Calculated properties

tetragonal ScV2(110) (space group I4/mmm, #139) (9.0 Å film) was studied in HSE06, where its calculated band gap equals 0.00 eV. A neutral vacancy on the manganese sublattice in a sheet of CdMn2Br6 (36-atom cell) was studied in HSEsol, where its calculated maximum gap around the Fermi energy equals 2.996 eV, its calculated highest occupied to lowest unoccupied eigenvalue gap equals 0.110 eV, its M_tot per cell equals 33 μ_B and its largest local magnetic moment (spin contribution) equals 4.631 μ_B.